DFT results

Formula; Case; Theory; Remark; F 1s core-electron binding energy shift (ΔCEBE) relative to F bound to C in an isolated CF2 molecule [eV]
bare monoclinic HfO2(-111); F atom (bonded to Hf of the surface) of reacted CF2 (split into CF (on Hf and O) and F (on Hf)), coverage 0.76 per nm²; HSE06 ΔSCF on r2SCAN+rVV10 geometries; "not checked against measurements; other products may be lower"; -6.60